Simulation summary

crystal, method, remark, result
HfO₂(−111) (baddeleyite type) with a Ta(110) overlayer, r2SCAN+rVV10, this method failed a lab check: a work of adhesion's change between two substrates, "ideal work of separation 2.06 J m-2; min(W_sep, 2γ_metal) 2.06 J m-2; contact angle θ 106 degrees"
"InP₀.₃₇₅As₀.₆₂₅/AlSb₀.₇₅P₀.₂₅ interface, coherently strained to (001)-oriented InP", HSE06 + spin-orbit coupling, -, ΔEc (AlSb0.75P0.25 relative to InP0.375As0.625) 0.832 eV; ΔEv (InP0.375As0.625 relative to AlSb0.75P0.25) -0.251 eV; calculated bandgap of InP0.375As0.625 0.697 eV; calculated bandgap of AlSb0.75P0.25 1.28 eV
Fm-3m YB12(111) on Fd-3m YRh2(111), r2SCAN+rVV10, -, ideal work of separation 5.68 J m-2; shortest film–substrate distance 2.34 Å; work function difference (YB₁₂ minus YRh₂) 2.26 eV
P42/mnm CrO2(110) on Imma Zn2SnO4(001) [spinel (100)], r2SCAN+rVV10, this method failed a lab check: work of separation, ideal work of separation 0.877 J m-2
P2/c LuTaO4(11-1) on I4/mmm Ca4Bi2O(001), r2SCAN+rVV10 with HSE06 band edges, -, ΔEv (LuTaO₄ relative to Ca₄Bi₂O) -5.05 eV; ΔEc (LuTaO₄ relative to Ca₄Bi₂O) -0.261 eV
C2/c Al2Ge2O7(11-1) on Fm-3m GeTe(110), r2SCAN+rVV10 with HSE06 band edges, -, ΔEv (Al₂Ge₂O₇ relative to GeTe) -4.83 eV; ΔEc (Al₂Ge₂O₇ relative to GeTe) 0.547 eV
"Cd₀.₆₂₅Zn₀.₃₇₅Se/Mg₀.₆₂₅Zn₀.₃₇₅Se interface, coherently strained to (001)-oriented InP", HSE06 + spin-orbit coupling, -, ΔEc (Mg0.625Zn0.375Se relative to Cd0.625Zn0.375Se) 0.785 eV; ΔEv (Cd0.625Zn0.375Se relative to Mg0.625Zn0.375Se) 0.505 eV; calculated bandgap of Cd0.625Zn0.375Se 1.62 eV; calculated bandgap of Mg0.625Zn0.375Se 2.91 eV
cubic ScF₃(110)/spinel ZnAl₂S₄(110) junction, r2SCAN+rVV10 with HSE06 band edges, -, ΔEv (ScF₃ relative to ZnAl₂S₄) -4.83 eV; ΔEc (ScF₃ relative to ZnAl₂S₄) 0.547 eV